Q: What does r2SCAN+rVV10 give for a surface Mo atom (bonded to 10 Mo, and to F of the adsorbate; 0.1 Å above the adsorbate-free surface's top heavy atom; one of 5 alike) beside reacted SiF4 (split into F3Si (on Mo) and F (on Mo)) on pristine Mo(110) (θ = 0.89 nm⁻²) (remark: other products may be lower)?
A: The shortest bond length Mo-Mo is 2.69 Å, the longest bond length Mo-Mo is 3.18 Å and the bond length Mo-F (to the adsorbate) is 2.41 Å.